Calculated properties

When one impact of a neutral 15 eV Ar atom on F-terminated Si(100)-(2×1) (one F per dimer atom) (incident along the normal, aimed at a point 0.1 Å from the highest Si atom, on a line that passes 0.59 Å from F 1.5 Å above the top and 0.10 Å from Si at the top, slab at 0 K, at the moment of the greatest force on the projectile) is calculated with r²SCAN molecular dynamics (remark: one trajectory, not a mean), the net force on the projectile is 17.4 eV/Å, the nearest-neighbour projectile–F separation d$_{NN}$ is 1.72 Å, the height of the topmost host atom minus that of the projectile is -2.91 Å and the instantaneous projectile kinetic energy is 7.86 eV.
We ran r²SCAN molecular dynamics on one impact of a neutral 25 eV F atom on bare W(110) (incident along the normal, aimed at a point 0.1 Å from the highest W atom, on a line that passes 0.10 Å from W at the top and 1.48 Å from W 2.1 Å below the top, slab at 0 K, at the moment of the greatest force on the projectile) (remark: the pseudopotentials make the closest collision's repulsion too high; one trajectory, not a mean) and found that its net force on the projectile is 144.0 eV/Å, its nearest-neighbour projectile–W separation d$_{NN}$ is 1.18 Å, its height of the topmost host atom minus that of the projectile is -1.17 Å and its instantaneous projectile kinetic energy is 0.16 eV.